Task: estimate the r²SCAN+D3(BJ) result for C1 F2 Y2(11-20) (P-3m1) (film thickness 5.4 Å).
Answer: E_vac − E_VBM 2.92 eV